A hafnium substitutional in Si was studied in HSE06 hybrid DFT, where its d_min(Hf–Si), q = +2 equals 2.60 Å, its off-center distance of the Hf dopant, charge state +2 equals 0.87 Å, its d_min(Hf–Si), q = +1 equals 2.56 Å, its off-center distance of the Hf dopant, charge state +1 equals 0.82 Å, its d_min(Hf–Si), q = 0 equals 2.52 Å and its off-center distance of the Hf dopant, charge state 0 equals 0.87 Å.

A hafnium-for-germanium substitution in zinc-blende Ge0.5Si0.5 in F-43m, cubic was studied in DD-RSH-CAM, where its d_min(Hf–Si), q = 0 equals 2.52 Å and its off-center distance of the Hf dopant, charge state 0 equals 0.93 Å.